Computed values

gallium arsenide (GaAs), V_Ga-S_As complex, charge -1, spin 1/2, about Cs symmetry, nucleus: As with 4 Ga at 2.45 to 2.47 Å, 4.16 Å from the atom with the most spin, mean of 2 alike
functional: HSE06 hybrid DFT
remark: the isotropic part lacks core polarization; in a test radical the isotropic part was over 25% off the all-electron value
smallest-magnitude principal value of the ⁷⁵As hyperfine tensor: -0.87 MHz
⁷⁵As A-tensor principal value (second largest in magnitude): -1.18 MHz
largest-magnitude principal value of the ⁷⁵As hyperfine tensor: 28.8 MHz